Computed values

Calculations on MgInSnSb (magnesium indium tin antimonide) in P4mm (ε_[001] = +0.75%, uniaxial) with PET-MAD-S 1.6 (machine-learned potential) yield a total energy per atom referenced to zero strain of 0.004 meV/atom and a σ_uniaxial (tensile > 0) of 0.033 GPa.

With Stillinger-Weber (force field), we obtain for Cd4HgSe2Te3 in R3m (+3.6% uniaxial strain along [11-20]) a total energy per atom referenced to zero strain of 7.184 meV/atom and a σ_uniaxial (tensile > 0) of 2.032 GPa.

With MACE-MPA-0 (machine-learned potential), we obtain for NiCu3Ru5 in Imm2 (+1% biaxial strain in the (001) plane) a total energy per atom referenced to zero strain of 3.179 meV/atom and a mean biaxial stress (tension positive) of 3.860 GPa.

Calculations on orthorhombic lutetium nickelate (+6.75% [010]/[100] shear strain) with PET-OMat-S (machine-learned potential) yield a total energy per atom referenced to zero strain of 14.33 meV/atom and a shear stress of 6.403 GPa.

With SOGGA, we obtain for AgCuInGaSe4 in I-4 (+2% equibiaxial strain in (100)) a total energy per atom referenced to zero strain of 3.290 meV/atom and a mean biaxial stress (tension positive) of 1.108 GPa.

Calculations on In7PAs4Sb2 in R3m (+3% equibiaxial strain in (10-10)) with DFT-PBEsol yield a total energy per atom referenced to zero strain of 14.71 meV/atom and a mean biaxial stress (tension positive) of 2.643 GPa.

Calculations on Au2CuAgIn4Te8 in Amm2 (+3% biaxial strain in the (001) plane, other dimensions held) with DFT-PBEsol yield a total energy per atom referenced to zero strain of 16.38 meV/atom and a mean biaxial stress (tension positive) of 2.707 GPa.

Calculations on Fe2PtAu3Ir2 intermetallic in Pmmm (+0.8% equibiaxial strain in (010)) with MACE-MPA-0 (machine-learned potential) yield a total energy per atom referenced to zero strain of 1.195 meV/atom and a mean biaxial stress (tension positive) of 1.510 GPa.

With DFT-PBEsol, we obtain for Au8Ag intermetallic in I4/mmm (ε_[110] = +1%, uniaxial) (remark: doubtful: the k-mesh, or the interpolation on it, may be too coarse) a total energy per atom referenced to zero strain of 0.858 meV/atom and a σ_uniaxial (tensile > 0) of 1.596 GPa.

Calculations on BaCu2Se2 (barium copper selenide) in Pnma (+2.4% equibiaxial strain in (001)) with MACE-MPA-0 (machine-learned potential) yield a total energy per atom referenced to zero strain of 6.508 meV/atom and a mean biaxial stress (tension positive) of 1.838 GPa.

With DFT-r2SCAN, we obtain for ordered Mg0.25Cd0.75S0.5Se0.5 in R3m (+3% equibiaxial strain in (0001), other strain components zero) a total energy per atom referenced to zero strain of 18.24 meV/atom and a mean biaxial stress (tension positive) of 4.596 GPa.

With DFT-r2SCAN, we obtain for HfV3O6 in R-3 (-1.6% biaxial strain in the (0001) plane) a total energy per atom referenced to zero strain of 5.808 meV/atom and a mean biaxial stress (tension positive) of -4.643 GPa.